Simulation summary

We ran SevenNet-l3i5 (machine-learned potential) on Ta2Mo in P4/nmm and found that its lowest q = 0 optical phonon frequency ν$_{opt}$ (minus sign if imaginary) is 63.97 cm⁻¹.
We ran r2SCAN+SOC on a (110)-oriented surface of HfZrMoIr in #216 (4.6-Å-thick slab) and found that its near-Fermi-level density of states (DOS, window half-width ≈ 0.2 eV) is 0.958 states/eV per atom.
We ran optPBE-vdW on a (110)-oriented surface of K$_2$OsBr$_6$ in #12 (11.7-Å-thick slab) and found that its near-Fermi-level density of states (DOS, window half-width ≈ 0.2 eV) is 0.700 states/eV per atom, its spin polarization near the Fermi level is -99.96 % and its largest local spin magnetic moment μ$_{spin}$ is 1.430 μB.
When a (11$\bar{2}$0)-oriented surface of Ga$_4$BP$_4$Sb in #160 (3.8-Å-thick slab) is calculated with r2SCAN+D4, the electron affinity (EA) is 3.91 eV.
When a (11$\bar{2}$0)-oriented surface of ordered Ba$_{0.5}$Sr$_{0.25}$Ca$_{0.25}$ in #160 (4.2-Å-thick slab) is calculated with r2SCAN+SOC, the vacuum work function is 2.42 eV.
When the (100) surface of FeNi4Al in C2/m (3.8 Å film) is calculated with HSE06, the theoretical energy gap is 0.00 eV.
We ran r2SCAN+rVV10 on Mg2Ni3In3 in P63/mcm and found that its near-Fermi-level density of states (DOS, window half-width ≈ 0.4 eV) is 0.357 states/eV per atom.
We ran PET-OMat-S+D3(BJ) (machine-learned potential) on CdHg$_6$SeS$_6$ in #44 and found that its θ$_D$ from elastic constants is 167.6 K.
When a (10$\bar{1}$0)-oriented surface of La$_2$Cu$_6$P$_3$ in #189 (6.2-Å-thick slab) is calculated with r2SCAN, the surface energy is 1.03 J/m2.
We ran BLYP on the (001) surface of MgLa3Al in Cmcm (10.9 Å film) and found that its near-Fermi-level density of states (DOS, window half-width ≈ 0.2 eV) is 1.082 states/eV per atom.
When neutral antisite zinc on the magnesium sublattice (site 2 of 2) in ordered Mg$_{0.5}$Zn$_{0.5}$O in #65 (relative to the pure elements, supercell of 24 atoms) is calculated with LDA (remark: doubtful: it includes the strain energy of another functional's geometry), the defect formation energy is 2.94 eV.
We ran r2SCAN on a tungsten atom occupying a vanadium lattice site in Ta$_5$VCN$_5$ in #156 (1/4 substitution) and found that its unit-cell parameter a is 2.932 Å, its lattice constant c is 17.08 Å, its ⟨d$_{NN}$⟩ (dopant site, 6-fold coordination) is 2.147 Å and its relative change in volume per atom is 0.481 %.